Computed values

compound & space group & case & method & lowest optical phonon at the zone centre (negative if imaginary) [cm⁻¹] \\
\hline
monoclinic Cu$_2$HgSiS$_4$ & Pc & applied [001]–[010] shear of +1.5% & CHGNet 0.3.0 (machine-learned potential) & 23.33 \\
Mg4ZnSSe4 & R3m & - & MACE-MPA-0 (machine-learned potential) & 34.67 \\
tetragonal K$_2$YbCl$_4$ & I4/mmm & - & GGA-PBEsol & -43.94 \\
rhombohedral Cd$_2$Zn$_3$Se$_3$Te$_2$ & R3m & biaxially strained by -0.5% in the (11$\bar{2}$0) plane & Stillinger-Weber (force field) & 34.45 \\